First-principles data

Task: estimate the DFT-HSE06 result for Ti_i in hexagonal GaN (charge +3, spin 1/2, about Cs symmetry, nucleus: Ga with 4 N at 1.93 to 2.05 Å, 4.2 Å from the atom with the most spin, mean of 2 alike) (remark: the isotropic part lacks core polarization).
Answer: isotropic hf interaction constant a of ⁶⁹Ga -4.96 MHz and anisotropic part (A∥ − a_iso)/2 of the ⁶⁹Ga hyperfine interaction -0.45 MHz

Task: estimate the PBEsol on HSE06 geometries result for the V_Ga–H_i pair in beta-Ga2O3 [C2/m] (charge -1, spin 1/2, on the Ga site with 4 O at a mean 1.84 Å, about Cs symmetry, nucleus: Ga with 6 O at 1.92 to 2.09 Å, 1.98 Å from the atom with the most spin, mean of 2 alike) (remark: the isotropic part lacks core polarization).
Answer: isotropic hf interaction constant a of ⁶⁹Ga -91.6 MHz and anisotropic part (A∥ − a_iso)/2 of the ⁶⁹Ga hyperfine interaction -0.43 MHz

Task: estimate the DD-PBE0 on HSE06 geometries result for the Li_Zn–N_O pair in InGaZnO4 [P2/m] (Ga and Zn ordered in rows, charge +1, spin 1/2, on the O site with 2 Ga and 2 Zn at a mean 2.03 Å, about C1 symmetry, nucleus: Ga with 3 O at 1.82 to 1.84 Å and 1 N at 1.90 Å, 1.9 Å from the atom with the most spin) (remark: this charge is never the stable one; the isotropic part lacks core polarization).
Answer: isotropic hf interaction constant a of ⁶⁹Ga -56.6 MHz and anisotropic part (A∥ − a_iso)/2 of the ⁶⁹Ga hyperfine interaction 2.77 MHz